Computed values

Pb5S2SeTe2 [C2/m] by r2SCAN -> hole effective mass (harmonic mean over directions) 0.162 m_e
Ga5Sc4Ca [P4/mmm] by PET-OMAD-S (machine-learned potential) -> atomic volume 19.1 Å³ per atom
ordered AgBr0.5Cl1.5 [Pm], nanosheet, 5 monolayers by rVV10 -> cleavage energy E_cl 0.36 J m-2
Ag3Cu3O2 [P1] by MACE-MPA-0 (machine-learned potential) -> isotropic aggregate V_S 1.781 km/s, Debye temperature from elastic constants 251.8 K